Simulation summary

Q: What does r2SCAN give for CaF2 (P42/mnm)?
A: The formation energy is -4.16 eV/atom.
Measurements on CaF2 (Fm-3m) find a formation enthalpy of -290.2 kcal/mol (298 K).

Task: estimate the HSE06 result for ordered FeSe1.5S0.5 (Pc, #7).
Answer: computed band gap 1.71 eV

Task: estimate the r2SCAN result for SrNi2P2(001) surface (I4/mmm, #139) (no spin).
Answer: work function 1.49 eV

Task: estimate the Boltzmann equation in r2SCAN+D4 result for Tm2CdO2Cl4 (P-3m1).
Answer: share of the lattice thermal conductivity that is tunnelling between modes at 300 K by the Boltzmann equation in r2SCAN 2.00 %, mean lattice thermal conductivity at 300 K by the Boltzmann equation in r2SCAN 7.18 W/(m K), mean width of the phonons, as a share of their frequency, in r2SCAN with dispersion forces at 300 K 2.1 %, lattice thermal conductivity in its worst direction at 300 K by the Boltzmann equation in r2SCAN 0.46 W/(m K) and ratio of the lattice thermal conductivity in r2SCAN with dispersion forces at 300 K in the best direction to that in the worst 23.2

Task: estimate the r2SCAN+rVV10 result for Bi3Te (P-3m1, #164).
Answer: largest atomic moment 0.37 μB, magnetisation 0.00 T and size of the spin polarisation at Fermi level 0.00 %

Task: estimate the Boltzmann equation in r2SCAN, with Y's mass set to 22 result for cubic pyrochlore Y2Ge2O7 (temperature: 300, mass of: Y, mass: 22.0).
Answer: mean lattice thermal conductivity at 300 K by the Boltzmann equation in r2SCAN, with one element's mass changed 8.50 W/(m K), lattice thermal conductivity in its best direction at 300 K by the Boltzmann equation in r2SCAN, with one element's mass changed 8.50 W/(m K), lattice thermal conductivity in its worst direction at 300 K by the Boltzmann equation in r2SCAN, with one element's mass changed 8.50 W/(m K), ratio of the best direction's lattice thermal conductivity to the worst's at 300 K by the Boltzmann equation in r2SCAN, with one element's mass changed 1.00, mean lattice thermal conductivity with one isotope of each element at 300 K by the Boltzmann equation in r2SCAN, with one element's mass changed 8.58 W/(m K) and mean width of the phonons, as a share of their frequency, at 300 K by the Boltzmann equation in r2SCAN, with one element's mass changed 1.93 %

Task: estimate the r2SCAN result for RbPd5Sb3 (Cmcm, #63).
Answer: formation energy -0.50 eV/atom

Task: estimate the r2SCAN result for Y4InN3(0001) surface (P63/mmc, #194).
Answer: surface energy 1.53 J/m2

Task: estimate the r2SCAN result for NdCr(BO3)2 (R-3, #148).
Answer: bulk modulus 168 GPa

Q: What does r2SCAN give for Bi12AlO20 (I23, #197)?
A: The formation energy is -1.40 eV/atom.

Task: estimate the an optimally tuned hybrid with spin-orbit coupling result for CsLaS2 (R-3m).
Answer: computed band gap 4.00 eV

Q: What does HSE06 give for In7As3Te6 (F222, #22)?
A: The computed least direct gap is 0.89 eV, the density is 5.51 g/cm³ and the energy above competing phases is 7 meV/atom.

Task: estimate the r2SCAN result for CaRh3Ga2 (P6/mmm, #191).
Answer: density 7.91 g/cm³, energy above competing phases 3 meV/atom, cohesive energy 4.71 eV/atom and states at Fermi level 0.50 per eV per atom

Q: What does r2SCAN give for ZnGaON (Pmc21, #26)?
A: The formation energy is -1.08 eV/atom.

Task: estimate the r2SCAN result for CsBaSb(0001) surface (P63/mmc, #194).
Answer: ionization energy 2.36 eV

Task: estimate the r2SCAN result for Pb4Ta6O19(211) surface (I23, #197).
Answer: surface energy 0.80 J/m2